Calculated properties

## lithium fluoride (LiF), at 5 GPa
r²SCAN results
melting temperature T_m: 1631 K
measured: LiF (Fm-3m) at ambient pressure: melting point = 850 °C

## K3CoO3 [C2/m]
PBE+U results
atomic volume: 18.3 Å^3/atom

## AgO4I [I-42m, no. 121], under biaxial strain of +0.5% in the (001) plane
MACE-MPA-0+D3(BJ) (machine-learned potential) results
remark: without LO-TO splitting
highest-frequency Γ mode without LO–TO splitting: 747 cm⁻¹

## Hf2ZrSe6 [Immm, no. 71]
WC results
remark: doubtful: it includes the strain energy of another functional's geometry
ΔE_f: -1.03 eV atom⁻¹

## CaGe2O5 [P-1], +3% uniaxial strain along [010]
PBE results
distance from oxygen to the furthest atom in its first coordination sphere: 2.007 angstrom
⟨ε_⊥⟩: -1.154 %

## Al3AsSb2 [P3m1, no. 156], +3% axial strain in the [11-20] direction
PBE results
remark: doubtful: the gap is so narrow that the bands may be crossed or inverted
computed minimum direct energy gap: 0.053 eV

## WC-type molybdenum monophosphide
r²SCAN results
mean density of states in a window of roughly ±0.2 eV centred on E_F: 0.376 states/eV per atom
average Fermi velocity: 6.365 10⁵ m/s

## t-tellurium
LDA results
bulk modulus K: 40 GPa
measured: bulk modulus = 23.3 GPa (298 K)

## matlockite (PbFCl) [P4/nmm]
AM05 results
Hill shear modulus: 20.91 GPa
isotropic Young's modulus in the Voigt–Reuss–Hill (VRH) scheme: 55.87 GPa
elastic constant C11: 86.27 GPa
elastic constant C12: 45.35 GPa
elastic constant C13: 44.78 GPa

## LiAu2 [P6/mmm]
PET-OMat-S (machine-learned potential) results
ΔE_f: -0.35 eV atom⁻¹

## Li2FeF5 [C2/c, no. 15]
PBE+U results
computed E_g sampled on the k-grid (possibly larger than the full-zone gap, set to 0 when less than 0.1 eV): 3.87 eV

## InAl5N6 [Cm], -1.2% biaxial strain in the (100) plane
vdW-DF-cx results
m_e*: 0.33 m_e

## famatinite-type Cu3SbSe4
r²SCAN results
mean density of states in a window of roughly ±0.2 eV centred on E_F: 0.253 states/eV per atom

## InGaO3 [R-3], -2.4% biaxial strain in the (0001) plane
PBE results
m_e*: 0.20 m_e

## Ag5CuBi2 [Pmm2, no. 25]
MACE-MPA-0 (machine-learned potential) results
bulk modulus K: 64 GPa

## RuNiSi [F-43m, no. 216]
LDA results
atomic volume: 13.2 Å^3/atom